Computed values

formula; system; method; remark; result
zinc-blende gallium monoarsenide; interstitial W (W_{i}), charge +3, spin 3/2, about Td symmetry, nucleus: Ga with 4 As at 2.44 to 2.47 Å, 6.23 Å from the atom with the most spin, mean of 12 alike; r2SCAN on HSE06 geometries; -; net spin on the atom (in its Voronoi cell) 0.002 electrons
bare Cu2O(111) surface; "surface Cu atom (bonded to O, and to Cl of the adsorbate; 0.7 Å below the adsorbate-free surface's top heavy atom) beside reacted SiMe3Cl (split into C3H9Si (on Cu and O) and Cl (on Cu)), coverage 0.81 per nm²"; r2SCAN ΔSCF on r2SCAN+rVV10 geometries; "its lab check passed, but had no case like this; another termination may be more stable; the surface is metastable, as it has a lower form; includes a rearrangement of the slab; its calibration, in a metal, may not carry over; other products may be lower; less sure for a transition metal in a compound"; core-level Cu 2p3/2 binding energy (from the vacuum level of the adsorbate-free surface, calibrated to one measured line) 937.66 eV
AlN(10-10) surface with every topmost Al capped by one NH2 and every topmost N by one H; "C atom (in C5H7O2, which has no bond to the surface; bonded to O and 2 C; one of 2 alike) of reacted acetylacetone (enol) (split into C5H7O2 (with no bond to the surface) and H (on N)), coverage 1.08 per nm²"; r2SCAN ΔSCF on r2SCAN+rVV10 geometries; "not checked against measurements; other products may be lower"; "core-level C 1s binding-energy shift (relative to C bonded to O and 2 C in gaseous Hacac, C-O 1.25 Å, C-C 1.43 to 1.50 Å) -2.11 eV; initial-state part of the C 1s shift (relative to C bonded to O and 2 C in gaseous Hacac, C-O 1.25 Å, C-C 1.43 to 1.50 Å) -0.88 eV; final-state (screening) part of the C 1s shift (relative to C bonded to O and 2 C in gaseous Hacac, C-O 1.25 Å, C-C 1.43 to 1.50 Å) -1.23 eV"
SiH4(ad) → SiH3(ad) + H(ad) on Co/Si-terminated CoSi(100) precovered with CO at 3.4 × 10¹⁴ cm⁻²; 1.17 nm² cell; harmonic transition-state theory on optB88-vdW//rev-vdW-DF2; the same calculation in rev-vdW-DF2 missed its lab check on clean surfaces' barriers; "log10 of the backward rate constant in s⁻¹ (300 °C, per site at unit coverages) 9.8; log10 of the reaction probability per collision from the gas (300 °C, if the layer doesn't block it) 0.0"
amorphous phase of Y2O3; reaction Y-O + H2 → Y-H + H-O of one molecule with one Y-O bond, at one 2.28 Å bond picked for a low product, with the attacked Y bonded to 6 O, and the leaving O to 4 Y at angles of 89°, 100° and 134° to the bond; r2SCAN on r2SCAN+rVV10 geometries; "the same calculation in r2SCAN+rVV10 missed its lab check on reaction energies; a learned potential made the glass; other bonds change too; the search is unsure in glasses with a metal; the attacked bond doesn't fully break"; reaction energy (from the free gas and the empty glass, negative if favourable) 0.02 eV
carbon diffusion along the (11-23)[1-100] symmetric tilt grain boundary in hexagonal close-packed ruthenium; -; GGA-PBEsol; the same calculation in r2SCAN missed its lab check; "activation energy including any defect formation (along [1-100]) 0.55 eV; activation energy including any defect formation (along [11-2-2]) 1.06 eV; activation energy in the easiest direction minus the bulk's -1.03 eV; activation energy in the easiest direction minus the bulk's, plus the segregation energy -2.30 eV"
zinc-blende aluminium arsenide; C substitutional on As paired with a Te substitutional on As (C_{As}–Te_{As}), charge 0, atom: C with 4 Al at 1.99 to 2.02 Å, part of the defect; r2SCAN ΔSCF; "such values missed their lab check; one k-point can split like atoms by about 0.3 eV"; "core-level C 1s binding-energy shift (relative to C on As's site at charge -1) 0.36 eV; initial-state part of the C 1s shift (relative to C on As's site at charge -1) 0.36 eV; final-state (screening) part of the C 1s shift (relative to C on As's site at charge -1) 0.00 eV"
In2O3 (amorphous); "In atom (neighbours O at 2.08, 2.10, 2.16 and 2.20 Å; H at 1.88 Å; nearest metal In at 3.23 Å; 1.88 Å from the defect) at an O vacancy holding one H (charge +1; as H on metal; the missing O was bonded to 3 In; nearest metals In at 2.1 Å, In at 2.2 Å, In at 2.3 Å, In at 3.1 Å and In at 3.2 Å)"; HSE06 ΔSCF on r2SCAN geometries; "not checked against measurements; a learned potential made the glass; without the cell's charged background, about 0.2 eV higher per unit of positive charge"; core-level In 3d binding-energy shift (relative to its element's mean in the defect-free film) 0.08 eV